DFT results

Q: What does DFT (PBEsol) give for a neutral Al vacancy (VAl) (site 6 of 6) in Al6PAs3Sb2 (P3m1) (48-atom cell, from the pure elements) (remark: doubtful)?
A: The formation energy is 1.9 eV.

Q: What does hybrid DFT (HSE06) give for a neutral Ti-on-Mo antisite defect (Ti_Mo) (next to 8 Mo) in Ti2VMo5 (I4/mmm) (32-atom cell, from the pure elements) (remark: doubtful: it includes the strain energy of another functional's geometry)?
A: The formation energy is 0.5 eV.

Task: estimate the HSE06+D3(BJ) result for a neutral Te vacancy (VTe) in Cu2Te (C2/m) (24-atom cell, Te-rich) (remark: doubtful: it includes the strain energy of another functional's geometry).
Answer: formation energy 2.7 eV

Task: estimate the PET-MAD-S 1.6 (machine-learned potential) result for a neutral Cd vacancy (site 5 of 6) in MgCd3S3Te (Cm) (32-atom cell, from the pure elements).
Answer: formation energy 3.3 eV